Sc3PtAl3Sn2 (P-62m) by r²SCAN => first-neighbor distance r(Pt–Al) 2.61 Å, first-neighbor distance r(Al–Sn) 2.78 Å, first-neighbor distance r(Sc–Pt) 2.78 Å
Sb2AsP (Pm) by r2SCAN+rVV10 => first-neighbor distance r(Sb–P) 2.61 Å, first-neighbor distance r(Sb–As) 2.72 Å
Sc3Ni2Al (Fd-3m) by r²SCAN => first-neighbor distance r(Ni–Al) 2.52 Å, first-neighbor distance r(Sc–Ni) 2.81 Å
Zr3NiPtAuAl3 (P-6) by r²SCAN => first-neighbor distance r(Ni–Al) 2.54 Å, first-neighbor distance r(Pt–Al) 2.63 Å, first-neighbor distance r(Au–Al) 2.65 Å, first-neighbor distance r(Zr–Ni) 2.72 Å
YScAl2 (P4/mmm) by r²SCAN => first-neighbor distance r(Sc–Al) 2.93 Å, first-neighbor distance r(Y–Al) 3.12 Å
Rb2Tl2Se3 (C2/m) by r2SCAN+rVV10 => first-neighbor distance r(Tl–Se) 2.76 Å, first-neighbor distance r(Rb–Se) 3.40 Å
Sc6AlSb2 (P-62m) by r²SCAN => first-neighbor distance r(Sc–Al) 2.79 Å, first-neighbor distance r(Sc–Sb) 2.94 Å
BaSr7 (P-6m2) by r²SCAN => shortest Sr–Sr bond length 4.31 Å, first-neighbor distance r(Ba–Sr) 4.35 Å
La4Sb2PTe (P2/m) by r2SCAN+rVV10 => first-neighbor distance r(La–P) 3.09 Å, first-neighbor distance r(La–Sb) 3.17 Å, first-neighbor distance r(La–Te) 3.22 Å
CoV2O6 (P21/c) by r2SCAN+U => first-neighbor distance r(V–O) 1.70 Å, first-neighbor distance r(Co–O) 2.04 Å
Ni21B6Sb2 (Fm-3m) by r²SCAN => first-neighbor distance r(Ni–B) 2.07 Å, shortest Ni–Ni bond length 2.43 Å, first-neighbor distance r(Ni–Sb) 2.44 Å
LaPo2 (P4/nmm) by r2SCAN+rVV10 => shortest Po–Po bond length 3.31 Å, first-neighbor distance r(La–Po) 3.40 Å